Computed values

MACE-MPA-0 (machine-learned potential) gives Sn₄Ge₆S₂Te₅Se₃ in Pm, #6 an energy of mixing from Sn2Ge3SSe4 and Sn2Ge3STe4 in the R3m structure of 5.906 meV/atom.